compound; symmetry; functional; remark; result
Hf3 N1 Si1; Cmcm, No. 63; r²SCAN; -; "44 component of the elastic stiffness tensor in Voigt notation 97.7 GPa; 55 component of the elastic stiffness tensor in Voigt notation 143 GPa; 66 component of the elastic stiffness tensor in Voigt notation 157 GPa"
Co1 Cu1 Mn1 O4; C2221, No. 20; r²SCAN+U; -; "unsigned quadrupole coupling constant (QCC) of Mn 15.4 MHz; position of the highest-frequency peak in the manganese NQR spectrum 4.08 MHz"
Ir1 Si3 Sr1; I4mm, No. 107; r²SCAN; metallic, and in good metals electrons carry most of the heat; "K/μ 1.97; longitudinal sound velocity v_L 5.33 km/s; shear-wave speed c_s 2.93 km/s; mean sound velocity v_m 3.27 km/s; θ_Debye 370 K; minimum lattice contribution to the thermal conductivity 0.90 W/m·K"
SrI2·2H2O; C2/c, No. 15; r²SCAN; -; "conduction-band density-of-states effective mass 0.29 mₑ; N_c at room temperature 4e+18 cm⁻³; ΔE to next CB 0.90 eV; effective mass of a hole (m*_h) 0.98 mₑ; density-of-states mass m_d* for holes 2.4 mₑ; N_v at room temperature 9.3e+19 cm⁻³"
Ge3 La8 Sb1 Te4; R-3m, No. 166; r²SCAN+rVV10; -; average interband contribution to Im(ε) in the 800–2500 nm range 6.5
C12H10ClN3O4; P-1; r²SCAN + SOC; -; "VB spin splitting 0.00 meV; spin-splitting coefficient α_VB 0.00 eV Å; conduction-electron spin splitting 0.00 meV; SOC-induced spin-splitting parameter α (conduction band) 0.00 eV Å"
C8H4F3N; P21/c, No. 14; HSE06; -; "calculated smallest direct gap 4.77 eV; calculated fundamental gap including spin–orbit effects 4.77 eV"
YHBrCl; R3m; r²SCAN+rVV10 shifted to the HSE06 gap; -; "ordinary-ray index of refraction at a wavelength of 589 nm 2.10; index of refraction along c at a wavelength of 589 nm 2.00"
Fe9 Hf1 Mo2; R-3m, No. 166; r²SCAN; -; calculated band gap E_g 0.00 eV
ordered Zr0.5Ti0.5N; I41/amd, No. 141; r²SCAN; -; "unscreened Drude plasma frequency ħω_p 7.51 eV; minimum principal-axis bare plasma energy ħω_p,min 7.16 eV; first (lowest) plasmon energy 15.37 eV; −ε_1/ε_2 at 633 nm 4.0; solar energy absorption of an opaque layer 23 %; luminous transmittance of a 10 nm thick film 69 %"
C10H10N4O; P-1, No. 2; r²SCAN+rVV10; -; "hole mass 11° off the a-axis 4.5 mₑ; hole effective mass m_h* at 11° from the b* axis 7.4 mₑ; hole mass 18° off the c-axis 24 mₑ"
Au4 Ge3 La2 Sb1; P-4m2, No. 115; r²SCAN; -; "width of the hyperbolic frequency range 0.00 eV; average interband contribution to Im(ε) in the 800–2500 nm range 35"
Cr1 F6 Sr1; C2/m, No. 12; r²SCAN+U shifted to the HSE06 gap; -; "n(589 nm) at 23° from the a axis 1.60; refractive index at 589 nm for light polarized along b 1.69; principal index of refraction at λ = 589 nm with vibration direction 36° from c 1.70"
Cu1 S3 Sr1 Y1; Pnma, No. 62; r²SCAN; -; "b-axis electron effective mass 0.38 mₑ; electron effective mass m_e* along the c direction 0.95 mₑ; effective electron mass in the a direction 1.1 mₑ"
Ca2 O7 Ru2; Ima2, No. 46; HSE06; -; calculated band gap E_g 1.71 eV
Co1 Cr2 Ni1; Pmmm, No. 47; r²SCAN; -; "unsigned quadrupole coupling constant (QCC) of Co 14.8 MHz; position of the highest-frequency peak in the cobalt NQR spectrum 3.16 MHz; electric field gradient (EFG) V_zz at nickel nuclei -0.37 ×10²¹ V/m²; electric field gradient asymmetry η at the nickel nucleus 0.66; unsigned quadrupole coupling constant (QCC) of Ni 1.43 MHz; position of the highest-frequency peak in the nickel NQR spectrum 0.765 MHz"
Co1 Mg2 Ni2 Zn5; P4/mbm, No. 127; r²SCAN; -; "Co 3d projected DOS at the Fermi level (states/eV per Co atom) 0.39; Ni 3d projected DOS at the Fermi level (states/eV per Ni atom) 0.43; Zn 3d projected DOS at the Fermi level (states/eV per Zn atom) 0.006"
Cd1 Cr1 S4 Sn1; Imma, No. 74; r²SCAN; -; "Cd 4d projected DOS at the Fermi level (states/eV per Cd atom) 0.003; Cr 3d projected DOS at the Fermi level (states/eV per Cr atom) 0.63; Sn 5s projected DOS at the Fermi level (states/eV per Sn atom) 0.27; Sn 5p projected DOS at the Fermi level (states/eV per Sn atom) 0.039; S 3p projected DOS at the Fermi level (states/eV per S atom) 0.14"
ZnNi9O10; P-1; r²SCAN+U; -; effective mass of electrons 0.34 mₑ
ScFeB2; Pnma; r²SCAN; -; "Sc 3d PDOS per atom integrated over occupied states 1.9; mean energy of the filled scandium 3d states measured from the Fermi level -2.35 eV; Fe 3d PDOS per atom integrated over occupied states 6.8; mean energy of the filled iron 3d states measured from the Fermi level -2.10 eV; B 2p PDOS per atom integrated over occupied states 2.7; mean energy of the filled boron 2p states measured from the Fermi level -4.07 eV"
KMnGa2(PO4)3·2H2O; C2/c, No. 15; r²SCAN+U; -; "electric field gradient (EFG) V_zz at potassium nuclei 2.06 ×10²¹ V/m²; electric field gradient asymmetry η at the potassium nucleus 0.17; unsigned quadrupole coupling constant (QCC) of K 3.00 MHz; position of the highest-frequency peak in the potassium NQR spectrum 1.51 MHz; electric field gradient (EFG) V_zz at manganese nuclei -3.41 ×10²¹ V/m²; electric field gradient asymmetry η at the manganese nucleus 0.29"
Ge1 Ir1 S4; C2/m, No. 12; r²SCAN+rVV10; -; "average partial charge on germanium by Bader partitioning 1.33 e; average partial charge on iridium by Bader partitioning 0.67 e; average partial charge on sulfur by Bader partitioning -0.50 e"
Ba1 Rh2 Si2; I4/mmm, No. 139; r²SCAN; -; "average partial charge on barium by Bader partitioning 1.29 e; average partial charge on rhodium by Bader partitioning -1.03 e; average partial charge on silicon by Bader partitioning 0.38 e"
Mg4 Sc3 Y1; P4/mmm, No. 123; r²SCAN; -; magnetic moment on the yttrium atom -0.07 Bohr magnetons
H1 I4 V1; C2/c, No. 15; r²SCAN+U+rVV10; -; "energy separation between the spin-up and spin-down valence band maxima 0.19 eV; fully spin-polarised energy range at the bottom of the conduction band 1.37 eV"
F3 Fe2 O1; Amm2, No. 38; r²SCAN+U; -; "11 component of the elastic stiffness tensor in Voigt notation 226 GPa; 12 component of the elastic stiffness tensor in Voigt notation 112 GPa; 13 component of the elastic stiffness tensor in Voigt notation 95.2 GPa; 22 component of the elastic stiffness tensor in Voigt notation 220 GPa; 23 component of the elastic stiffness tensor in Voigt notation 44.7 GPa; 33 component of the elastic stiffness tensor in Voigt notation 261 GPa"
Cl1 F2 Na1; P63/mmc, No. 194; HSE06; -; calculated band gap E_g 4.20 eV
C1 La2; Cmce, No. 64; r²SCAN+rVV10; -; first-neighbor distance r(La–C) 2.58 angstrom
Y3Cu2In3; P-62m; r²SCAN; -; "width of the hyperbolic frequency range 0.00 eV; average interband contribution to Im(ε) in the 800–2500 nm range 27"
La1 Ni1 Pt1 Sn2; P21/m, No. 11; r²SCAN; -; "unsigned quadrupole coupling constant (QCC) of Ni 8.78 MHz; position of the highest-frequency peak in the nickel NQR spectrum 4.64 MHz"
La2Ni2ZnGa3; Cmmm; r²SCAN; -; incompressibility 88 GPa
Fe1 Mn1 Ti1 V1; P4mm, No. 99; r²SCAN; -; "reflectance at 450 nm 49 %; reflectance at 550 nm 50 %; reflectance at 633 nm 50 %; reflectance at 650 nm 51 %"